First-principles data

| Compound | Symmetry | System | Method | E_vac − EF [eV] |
|---|---|---|---|---|
| YIrO5 | C2/c, no. 15 | (110) slab, a half-occupied layer of O termination above O and O | r²SCAN | 6.74 |